First-principles data

Q: What does HSE06 ΔSCF on r2SCAN+rVV10 geometries give for a surface Ga atom (bonded to 3 O, and to F of the adsorbate; 1.7 Å below the adsorbate-free surface's top heavy atom; one of 2 alike) beside reacted NF3 (split into NO (with O from the slab, on O), F (on In and Zn) and 2 × F (on Ga)) on clean amorphous InGaZnO₄ surface (at a coverage of 0.86/nm²) (remark: its lab check passed, but had no case like this; one small patch, and a learned potential made the glass; other products may be lower)?
A: The Ga 2p3/2 chemical shift referenced to the substrate's own Ga 2p3/2 line is -0.14 eV.

Q: What does r2SCAN ΔSCF on r2SCAN+rVV10 geometries give for a surface Ga atom (bonded to 4 N; 2.7 Å below the surface's top heavy atom; one of 6 alike) of NH₂/H-terminated GaN(101̄0) (one NH₂ on each top-layer Ga, one H on each top-layer N) (remark: its lab check passed, but had no case like this)?
A: The Ga 2p3/2 chemical shift referenced to the substrate's own Ga 2p3/2 line is 0.22 eV, the initial-state Ga 2p3/2 chemical shift referenced to the substrate signal is 0.07 eV and the ΔBE_final(Ga 2p3/2) vs. substrate peak is 0.15 eV.

Q: What does PBEsol ΔSCF on r2SCAN+rVV10 geometries give for a Ga atom (in C2H6Ga; bonded to 2 C, and to 2 O of the surface) of the adsorbed product of the step O-H* + GaMe3 → O-GaMe2* + CH4 on hydroxylated β-Ga2O3(010), with 5.8 terminal OH and 5.8 bridging OH per nm² (coverage 0.73 per nm²) (remark: not checked against measurements; the product may have lower forms)?
A: The ΔEB(Ga 2p3/2) with Ga bonded to 3 C in gas-phase GaMe3 as zero is -1.04 eV.

Q: What does PBEsol ΔSCF on r2SCAN+rVV10 geometries give for a Ga atom (in Cl3GaHHfO2; bonded to 2 O, and to 2 O of the surface) of the adsorbed product of the step Ga-O-H* + HfCl4 → Ga-O-HfCl3* + HCl (earlier: GaMe3 binds at O-H and loses Me as CH4, then H2O replaces the grafted group's Me with OH, releasing CH4 (twice)) on low-cristobalite SiO₂ (101) facet terminated by single silanols at 4.9/nm² (at a coverage of 0.61/nm²) (remark: not checked against measurements; the product may have lower forms)?
A: The ΔEB(Ga 2p3/2) with Ga bonded to 3 C in gas-phase GaMe3 as zero is 0.72 eV.

Task: estimate the HSE06 ΔSCF on r2SCAN+rVV10 geometries result for a surface Ga atom (bonded to 3 As, and to Cl and Hf of the adsorbate; 0.6 Å below the adsorbate-free surface's top heavy atom) beside intact adsorbed HfCl4 on pristine GaAs(110) (at a coverage of 0.74/nm²) (remark: its lab check passed, but had no case like this).
Answer: Ga 2p3/2 chemical shift referenced to the substrate's own Ga 2p3/2 line 0.28 eV